Computed values

When a surface Co atom (bonded to 9 Co, and to C of the adsorbate; level with the adsorbate-free surface's top heavy atom; one of 6 alike) beside reacted Mo(CO)6 (split into C5MoO5 (on Co) and CO (on Co)) on clean (0001) surface of cobalt (coverage 1.19 per nm²) is calculated with r²SCAN ΔSCF on r²SCAN+rVV10 geometries (remark: its lab check passed, but had no case like this; its calibration, in a metal, may not carry over; other products may be lower; about the mean of a spin-split line), the core-level Co 2p3/2 binding energy (from the Fermi level, calibrated to one measured line) is 778.32 eV.
We ran r²SCAN ΔSCF on r²SCAN+rVV10 geometries on a surface Co atom (bonded to 7 Si, and to C of the adsorbate; 0.3 Å below the adsorbate-free surface's top heavy atom) beside reacted COS (split into CO (on Co) and S (on Co and Si)) on CoSi2(111) (bare, Si-Co-Si termination) (coverage 0.91 per nm²) (remark: its lab check passed, but had no case like this; its calibration, in a metal, may not carry over; other products may be lower) and found that its core-level Co 2p3/2 binding energy (from the Fermi level, calibrated to one measured line) is 779.11 eV.